Task: estimate the r2SCAN+U result for the rubidium cobalt fluoride Rb₂CoF₄ (I4/mmm).
Answer: field gradient Vzz (Rb) -0.45 ×10²¹ V/m², field gradient's asymmetry (Rb) 0.20, quadrupole coupling size (Rb) 1.45 MHz, highest NQR line (Rb) 0.730 MHz, field gradient Vzz (Co) 9.34 ×10²¹ V/m² and field gradient's asymmetry (Co) 0.38